First-principles data

BiSeCl (Pnma), +3.38% shear strain between [010] and [001]
functional: PBE+D3(BJ)
theoretical band-gap energy: 1.61 eV

In2Al2PBi3 (Pmm2)
functional: PBEsol
formation energy from the elements: 0.01 eV/atom